DFT results

Ba2PbTiO5 (P4mm); r2SCANh; calculated min. direct gap 2.88 eV; volumetric mass density 7.20 g/cc; decomposition energy (negative if stable) 124 meV per atom
K4CrAgP3 (P21/m); r2SCAN+rVV10; calculated min. direct gap 1.22 eV
CaPr2O4 (Pbam); HSE06 (remark: 4f levels left out); calculated min. direct gap 3.89 eV
LiV2O4 (C2/m); r2SCAN+U; calculated min. direct gap 0.29 eV
La3Te2I5 (P21/m); HSE06; calculated min. direct gap 1.91 eV
CsHgScF6 (Pmmm); HSE06; calculated min. direct gap 5.00 eV
Sr4PS2Cl (Cmmm); HSE06; calculated min. direct gap 2.20 eV
Ba2PbHfO6 (R32); HSE06; calculated min. direct gap 2.72 eV; volumetric mass density 8.38 g/cc; decomposition energy (negative if stable) 0 meV per atom
ordered PbZr0.5Ti0.5O3 (R3); HSE06; calculated min. direct gap 3.86 eV
CaCd3O4 (Cmmm); HSE06; calculated min. direct gap 1.59 eV
YTeCl (Pmmn); HSE06; calculated min. direct gap 2.20 eV
CaUF6 (Pmma); HSE06; calculated min. direct gap 3.49 eV